r²SCAN run on TiBiCo2O6 [R3] (remark: doubtful: it includes the strain energy of another functional's geometry) finished: formation energy = -1.73 eV per atom
PET-OMat-S (machine-learned potential) run on As2Ga2Sr [P2_1/c, #14] finished: formation energy = -0.60 eV per atom
r²SCAN run on Cd2PbS4Sn [Cmmm, #65] finished: formation energy = -0.59 eV per atom
MACE-MPA-0 (machine-learned potential) run on ordered MnRhSb0.5As1.5 [Pm, #6] finished: formation energy = -0.33 eV per atom
PBE run on Ge2Na [P-3m1, #164] finished: formation energy = -0.03 eV per atom
PBE run on pre-perovskite lead titanium oxide [I4/m, #87] finished: formation energy = -2.30 eV per atom [experiment: PbTiO3 (tetragonal, P4mm): formation enthalpy -1145.2 kJ/mol (298 K)]
PET-OMat-S (machine-learned potential) run on C2Cr4GaSi [P-6m2, #187] finished: formation energy = -0.19 eV per atom
PBEsol run on MoPt2Si3 [Pmc2_1, #26] finished: formation energy = -0.70 eV per atom
r²SCAN run on Ag2O21Ta8 [C2/m, #12] finished: formation energy = -2.81 eV per atom
r²SCAN run on trihafnium tetranitride [I-43d, #220] finished: formation energy = -1.67 eV per atom
r2SCAN+D4 run on ordered In0.5Ga0.5Se0.5Te0.5 [R3m, #160] (remark: doubtful: it includes the strain energy of another functional's geometry) finished: formation energy = -0.47 eV per atom
PBEsol run on ordered In0.25Al0.25Ga0.5As0.5P0.5 [Pm, #6] finished: formation energy = -0.32 eV per atom